Computed values

Calculations on interstitial Ca in orthorhombic LaInO3 (Pnma) with r2SCAN (remark: with one In atom pushed out of its site, with the framework broken) yield a binding energy of one added Ca atom of -2.76 eV.
With r2SCAN, we obtain for a Ca interstitial defect in yttrium hexacyanocobaltate (P6_3/mmc) a binding energy of one added Ca atom of 1.65 eV, a voltage for one added Ca atom of 0.83 V, a volume that one added Ca atom takes up of -19.3 Å³ and a change of the cell's net moment with one Ca atom added of 0.00 μB.